First-principles data

AM05 gives a Hg-on-Al substitution (Hg(Al)) (site 2 of 2) in D022 NbAl3 (1/27 substitution) a DOS within ~0.4 eV of EF of 0.227 states/eV per atom.
DFT (r2SCAN) gives a Ga-on-Si substitution (Ga(Si)) (5-fold site) in ThIrSi3 (I4mm, no. 107) (doped with 16.7% gallium, biaxially strained by -2% in the ordered crystal's own (001) plane) a DOS within ~0.4 eV of EF of 0.356 states/eV per atom.
DFT (PBEsol) gives Mo substituting for V in V2PtSi2 (P4/mbm) (1 in 12) a DOS within ~0.4 eV of EF of 0.773 states/eV per atom.
DFT (r2SCAN) predicts that a Mg-on-Ir substitution (Mg(Ir)) in NbIr3 (Pm-3m, no. 221) (with 8.33% magnesium) has a DOS within ~0.4 eV of EF of 0.447 states/eV per atom.